DFT results

Formula; Symmetry; System; Functional; Remark; Result; experiment
CrSi2; P6422; (0001)-oriented surface, 12.7 Å thick film; GGA-PBEsol; doubtful; work function Φ 4.31 eV; CrSi2 (P6222): work function 3.9 eV (approximate mid-value of reported values)
Al3In3SbP2As3; P31m; -; GGA-PBEsol; -; computed band-gap energy 0.73 eV; -
ordered Hf0.5Zr0.5Se2; P21/m; 2D slab, 2-layer slab; PBE+D3(BJ); -; electron affinity (EA) 5.15 eV; -
alpha-SnSe; Pnma; sheet, 3 layers; rev-vdW-DF2; -; "mean NN distance 2.759 Å; thickness t measured between outermost atomic centres 14.57 Å; average interlayer spacing 5.814 Å"; -
CuInO2; P3m1; (11-20) surface, 3.5 Å film; GGA-PBE; -; surface formation energy 0.42 J m⁻²; -
InScO3; P-3m1; -; r²SCAN; doubtful: it includes the strain energy of another functional's geometry; ΔHf -2.70 eV atom⁻¹; -
W2Ti; P-3m1; niobium at the titanium position, 1/9 substitution; GGA-PBE; doubtful: it includes the strain energy of another functional's geometry; energy of substitution 0.10 eV; -
ordered Cd0.5Zn0.5O; Pmn21; (100)-oriented surface, 8.5 Å thick film; SevenNet-l3i5 (machine-learned potential); -; surface formation energy 0.68 J m⁻²; -
tetragonal WSi2; -; (001)-oriented surface, 15.6 Å thick film; GGA-PBE; -; surface formation energy 2.50 J m⁻²; -
Si6C5Ge; P1; neutral carbon on the silicon site (site 3 of 6), cell size N_atoms = 36; GGA-PBEsol; -; DOS within ~0.4 eV of EF 0.091 states/eV per atom; -
chalcopyrite GaAgTe2; -; (110)-oriented surface, 4.5 Å thick film; HSE06; -; electron affinity (EA) 3.45 eV; -
PbGaY; P-62m; -; SevenNet-0 (machine-learned potential); without LO-TO splitting; maximum zone-center phonon frequency (no LO-TO splitting) 142 cm⁻¹; -
BN; P-6m2; sheet, 1 layer; PET-OMAD-S (machine-learned potential); doubtful: it includes the strain energy of another functional's geometry; ΔHf -1.36 eV atom⁻¹; -
ordered NaBiS1.5Te0.5; Cm; (010)-oriented surface, 6.3 Å thick film; PBE0@PBE; -; electron affinity (EA) 3.64 eV; -
AlRbF4; P4/mbm; -; HSE06; -; computed band-gap energy 9.48 eV; -
ZrPdSn; F-43m; P substituting for Sn, 1 in 8; PET-OMAD-S (machine-learned potential); -; energy of substitution 0.26 eV; -
ordered Ta0.2Nb0.8N; Amm2; -; LDA; -; DOS within ~0.4 eV of EF 0.147 states/eV per atom; -
Ni2CoSi6; Immm; -; GGA-PBEsol; -; DOS within ~0.4 eV of EF 0.169 states/eV per atom; -
zincite (ZnO); -; (10-10)-oriented surface, 11.2 Å thick film; HSE06@PBE; -; computed band-gap energy 2.57 eV; bulk ZnO (P63mc): band gap 3.2 eV (bulk)
NiCoW2; Pmmm; -; GGA-PBEsol; -; ΔHf 0.02 eV atom⁻¹; -
AlAgSSe; R3m; arsenic at the selenium position, at a (0001) biaxial strain of +3% (ordered structure's axes), site fraction 1/7; GGA-PBE; -; energy of substitution 0.75 eV; -
Ta2WSi6; C222; -; PET-OMat-S (machine-learned potential); -; cell volume per atom 14.3 Å3/atom; -
Ru2PAs; Pmn21; (010) surface, 11.2 Å film; SevenNet-0 (machine-learned potential); -; surface formation energy 1.11 J m⁻²; -
4H-NbSe2; P-6m2; 2D slab, 5-layer slab; PBE+D3(BJ); -; "mean NN distance 2.591 Å; thickness t measured between outermost atomic centres 28.00 Å; average interlayer spacing 6.154 Å"; -
Al2NP; R3m; (11-20)-oriented surface, 6.9 Å thick film; HSE06; -; VBM depth below vacuum 5.75 eV; -
AlInO3; R3c; (11-20)-oriented surface, 7.7 Å thick film; GGA-PBE; -; VBM depth below vacuum 6.54 eV; -
InGa2Al3N6; P1; Mg substituting for Ga (site 2 of 2), 1 in 4; GGA-PBE; -; "unit-cell parameter a 3.216 Å; lattice constant b 5.253 Å; cell parameter along the c axis 8.638 Å; average distance from the dopant site to its 4 nearest neighbors 2.041 Å; change in average atomic volume 1.018 %"; -
ordered Si0.5Ge0.375Sn0.125; P3m1; neutral germanium self-interstitial, 32 atoms per supercell, pure elements as reference; GGA-PBEsol; doubtful: it includes the strain energy of another functional's geometry; E_f 1.63 eV; -
B19 PtMo; -; (001)-oriented surface, 4.9 Å thick film; EAM (force field); -; surface formation energy 1.99 J m⁻²; -
SnTiS3Se; P3m1; bismuth at the selenium position, 1/4 substitution; r²SCAN; doubtful: it includes the strain energy of another functional's geometry; energy of substitution 1.91 eV; -
GaZr2; I4/mcm; (100)-oriented surface, 9.9 Å thick film; r²SCAN; -; DOS within ~0.2 eV of EF 0.890 states/eV per atom; -
face-centered cubic Zr; -; (001)-oriented surface, 8.9 Å thick film; LDA; -; work function Φ 4.27 eV; Zr (P63/mmc): work function 3.9 eV (thermionic emission)